compound & case & theory & remark & result \\
\hline
amorphous In-Ga oxide (In:Ga = 3:1) & O atom (bonded to 3 In; 3.09 Å from the defect) at an O vacancy holding two H (charge +2; as one H on metal and a hydroxyl; the missing O was bonded to 4 In; nearest metals In at 2.2 Å, In at 2.2 Å, In at 2.2 Å, In at 2.7 Å and In at 3.8 Å) & r2SCAN & such values missed their lab check; a learned potential made the glass & ¹⁷O QCC (C_Q) 4.28 MHz; EFG tensor asymmetry 0.22 \\
an extra Ni atom in amorphous La2Si2O7 & mean over cells' lowest sites & r²SCAN+rVV10 on r²SCAN geometries & not checked against measurements; a learned potential made the glass & (3+/2+) defect level above the top of the valence band 0.48 eV; (2+/1+) defect level above the top of the valence band 2.08 eV; (1+/0) defect level above the top of the valence band 3.20 eV; (0/1-) defect level above the top of the valence band 4.10 eV \\
(101)-oriented alpha-cristobalite SiO$_2$ with a silanol number of 4.9 OH/nm2 (all single silanols) & reaction O-H* + Si(OEt)4 + MeNH2 → O-Si(OEt)3* + EtOH + MeNH2 (first ligand exchange), 1.63 nm² supercell & HSE06-D3(BJ)//r²SCAN+rVV10 with a ωB97M-V cluster correction & not checked against measurements & joint adsorption energy of both molecules before reaction, negative if bound -2.14 eV; E(separated products) − E(separated reactants) -0.88 eV; reaction energy from isolated reactants to adsorbed products (before desorption) -2.45 eV; desorption energy of both gaseous products 1.57 eV \\
aqueous oxidation of the Si-H bond of Si-H on the dimer of a nine-atom cage cut from Si(100) and capped with H (a cluster model of silicon) by H2O2 with HF & 3 additional explicit water molecules, 1 M preassociated etchant, single-step oxidation & ωB97M-V/SMD//B3LYP-D4 & this method missed its lab check & Gibbs free energy of the reactant complex relative to the separated reactants at 25 °C 20.2 kJ/mol; Gibbs energy barrier at 25 °C measured from the free reactants (Si-H and O-O bond scission, Si-O and H-O bond formation, transfer of 4 H) 138.9 kJ/mol; ΔG$_{PC}$ relative to isolated reactants (T = 25 °C) -383.6 kJ/mol \\